Calculated properties

formula, symmetry, case, functional, result
orthorhombic Gd2TiO5, -, -, r2SCAN+U, B_0 142 GPa
TiO(SO4)·H2O, P212121, (101) surface, r2SCAN+rVV10, surface energy per unit area 0.6 J m-2
BaInSb, P3m1, -, r2SCAN+rVV10, B_0 34 GPa
Sc3SiN2(20-21), P63/mmc, -, DFT (r2SCAN), surface energy per unit area 1.5 J m-2